Simulation summary

C on Si's site near the interface of nitrided SiO2 on the polar faces of 4H-SiC, 1.1 Å into the 4H-SiC from interface 2, the C face, (000-1), of 4H-SiC against nitrided SiO2, at a site bonded to 2 C + 2 N; HSE06 (remark: one site in one model; includes a wider rearrangement of the stack; its rebonding leaves an atom further out short of a bond; not converged with the cell's size; this method missed its lab check); position of the +2/+1 charge transition level relative to the valence-band maximum of 4H-SiC: 0.87 eV; E_C − E(+2/+1) for 4H-SiC: 2.26 eV; (+2/+1) charge transition level above the VBM of amorphous SiO₂: 3.15 eV; thermodynamic transition level (+2/+1), energy below the conduction band minimum of amorphous SiO₂: 4.32 eV
interstitial C near the interface of Al2O3 on 4H-SiC(0001), 3.1 Å into the amorphous Al2O3 from interface 1, the Si face, (0001), of 4H-SiC against Al2O3, bonded to 1 Al + 2 O at charge +2, bonded to 4 Al at charge -4; r2SCAN (remark: one site in one model; a metastable level in HSE06; includes a wider rearrangement of the stack; its depth differs with its charge; the same calculation in HSE06 missed its lab check); position of the -1/-2 charge transition level relative to the valence-band maximum of 4H-SiC: 1.61 eV